Calculated properties

Q: What does rSCAN give for Sn5Ge3 in Cm?
A: The electronic DOS in a window of about ±0.2 eV centered on the Fermi energy is 0.049 states/eV per atom.

Q: What does LDA+U give for TiWO5 in I4mm?
A: The mean atomic volume is 17 Å^3/atom.

Q: What does GGA-PBE give for TiMoCo4 in P-6m2 (+1.2% shear strain between [0001] and [1-100])?
A: The electronic DOS in a window of about ±0.4 eV centered on the Fermi energy is 1.535 states/eV per atom, the near-E_F spin polarization is -6.46 %, the maximum site-projected spin moment is 1.019 μ_B, the E_strain is 0.390 meV atom⁻¹ and the shear component of the stress tensor is 0.837 GPa.

Q: What does DFT-LDA give for 4H-carborundum (+2.25% biaxial (0001) strain at constant perpendicular cell length)?
A: The mean nearest-neighbor separation is 1.895 angstrom, the minimum distance from C to its nearest neighbors is 1.892 angstrom and the maximum first-shell bond length around carbon is 1.913 angstrom.

Q: What does GGA-PBEsol give for AuC6 in P6/mmm?
A: The lattice parameter a is 4.258 angstrom, the density is 5.242 g cm⁻³, the mean nearest-neighbor separation is 1.651 angstrom, the minimum distance from C to its nearest neighbors is 1.415 angstrom and the maximum first-shell bond length around carbon is 1.421 angstrom.

Q: What does r²SCAN give for a freestanding sheet of WS2 (tungsten(IV) sulfide) (strained +0.8% along both in-plane axes)?
A: The theoretical electronic band gap is 1.7 eV.

Task: estimate the GGA-PBEsol result for the cadmium manganese sulfide CdMnS2 in Cm, monoclinic.
Answer: lattice parameter a 6.824 angstrom, lattice constant b 4.010 angstrom, unit-cell parameter c 6.533 angstrom, density 4.301 g cm⁻³, mean nearest-neighbor separation 2.392 angstrom and angle between the a and c axes of the conventional cell 90.73 °

Task: estimate the PET-OMat-S (machine-learned potential) result for the calcium manganese iron phosphide CaMnFeP2 in I-4m2, tetragonal (under biaxial strain of +1% in the (001) plane).
Answer: mean atomic volume 15 Å^3/atom

Q: What does vdW-DF-cx give for PtMoSe2Te2 in Pm, monoclinic?
A: The formation energy per atom is -0.1 eV atom⁻¹.

Task: estimate the GGA-PBEsol result for TiHf2C2N in I4mm (-1.5% uniaxial strain along [110]).
Answer: lattice parameter a 3.145 angstrom, unit-cell parameter c 13.52 angstrom, density 11.00 g cm⁻³, mean nearest-neighbor separation 2.205 angstrom, minimum distance from N to its nearest neighbors 2.204 angstrom and maximum first-shell bond length around nitrogen 2.336 angstrom

Q: What does GGA-PBE give for ordered Ta0.5Nb0.5N in P-6m2, hexagonal (ε_[1-100] = +1.2%, uniaxial)?
A: The theoretical electronic band gap is 0.0 eV.

Q: What does GGA-PBE give for the barium zirconium tin oxide Ba3ZrSn2O9 in P4/mmm, tetragonal (remark: without LO-TO splitting)?
A: The maximum zone-center phonon frequency (no LO-TO splitting) is 683 cm⁻¹.

Task: estimate the DFT-LDA result for KMoAsCl2 in P-6m2.
Answer: electronic DOS in a window of about ±0.2 eV centered on the Fermi energy 0.303 states/eV per atom, near-E_F spin polarization -34.85 % and maximum site-projected spin moment 1.032 μ_B

Task: estimate the MS2 result for Hf2ZrTiO8 in Cmm2 (-2% uniaxial strain along [100]) (remark: doubtful).
Answer: electron band mass 1.56 m_0

Q: What does MACE-MPA-0 (machine-learned potential) give for the zirconium tantalum carbide ZrTa2C3 in Immm, orthorhombic?
A: The mean atomic volume is 12 Å^3/atom.

Q: What does HSE06@PBE give for B2NP in C2/m, monoclinic (under 1 GPa)?
A: The theoretical min. direct gap is 1.475 eV.